Calculated properties

Calculations on SrY₅Mg₆ (Immm, orthorhombic) with DFT (r2SCAN) yield a mean net atomic charge of Sr from Bader analysis of 1.11 e, a mean net atomic charge of Y from Bader analysis of 0.97 e and a mean net atomic charge of Mg from Bader analysis of -0.99 e.
Calculations on La3In4 (Cmcm) with DFT (r2SCAN) yield a ħω_p (intraband, unscreened) of 1.76 eV, a smallest principal Drude plasma energy ħω_p of 1.40 eV, a lowest plasmon frequency of 11.42 eV, a localized surface plasmon resonance quality factor −ε1/ε2 at 633 nm of 0.04, an opaque-surface solar absorptance α_sol of 45 % and a luminous transmittance of a 10 nm thick film of 27 %.
Calculations on KLuTe₂ (P6₃/mmc, hexagonal) with r²SCAN+rVV10 shifted to the HSE06 gap yield an index of refraction at 589 nm for light polarized perpendicular to the c-axis of 2.81 and a refractive index nc at 589 nm of 2.58.
With DFT (r2SCAN), we obtain for MgCoNi (Imma, orthorhombic) an interband imaginary permittivity ε″ at 0.5 eV of 63, an interband imaginary permittivity ε″ at 0.75 eV of 54, an interband imaginary permittivity ε″ at 1 eV of 37, an interband imaginary permittivity ε″ at 1.25 eV of 30, an interband imaginary permittivity ε″ at 1.5 eV of 26 and an interband imaginary permittivity ε″ at 2 eV of 18.
With hybrid DFT (HSE06), we obtain for (NH4)2MoCl6 (C2/m) a maximum magnitude of the atomic-sphere moment μ(Mo) of 1.38 Bohr magnetons.
Calculations on Tl₂HfSi₃O₉ (P6₃/m, hexagonal) with DFT (r2SCAN) yield an average Bader volume of Tl of 28.5 Å³, an average Bader volume of Hf of 9.8 Å³, an average Bader volume of Si of 2.8 Å³ and an average Bader volume of O of 15.8 Å³.
With DFT (r2SCAN), we obtain for MgRuRhSn (F4̄3m, cubic) a bare plasma frequency ωpl of 5.64 eV, a r.m.s. Fermi speed of 7.91 ×10⁵ m/s and a ρ0 × λ of 12.3 ×10⁻¹⁶ Ω m².
With DFT (r2SCAN), we obtain for Ca3Sn13 (Amm2) a DOS at the Fermi level (SOC included) of 0.40 per eV per atom.
With r²SCAN+U shifted to the HSE06 gap, we obtain for ZnNiGe₂O₆ (C2/c, monoclinic) an energy at which direct absorption first reaches 1 per micrometre of 4.39 eV, a calculated E_onset − Eg of 0.70 eV, an energy at which direct absorption first reaches 10 per micrometre of 5.25 eV, a linear absorption coefficient (direct transitions, 589 nm) of 0.00 per μm and a limiting efficiency of a 0.5-micrometre-thick solar cell based on the direct absorption spectrum of 0.0 %.
With DFT (r2SCAN), we obtain for PdAl4Si (R-3m) an elastic stiffness C11 of 149 GPa, an elastic stiffness C12 of 100 GPa, an elastic stiffness C13 of 57.1 GPa, an elastic stiffness C33 of 169 GPa, an elastic stiffness C44 of 50.1 GPa and an elastic stiffness C14 of -11.0 GPa.
Calculations on BaErAgTe₃ (Cmcm, orthorhombic) with r²SCAN+rVV10 (remark: 4f levels left out) yield a ΔE_hull of 0.0 meV/atom, a crystal density of 6.97 g/cm³ and a ΔHf (incl. SOC) of -1.459 eV atom⁻¹.
With DFT (r2SCAN), we obtain for NiAuSe₂ (P6₃/mmc, hexagonal) an average Bader volume of Ni of 10.6 Å³, an average Bader volume of Au of 27.1 Å³ and an average Bader volume of Se of 22.0 Å³.